Cl4 H2 La1 Pr1 (P-6m2) was studied in r2SCAN+rVV10, where its CBM effective mass equals 4.80 m_e. Cs2CdI3Br (Immm) was studied in r2SCAN+rVV10, where its CBM effective mass equals 0.48 m_e.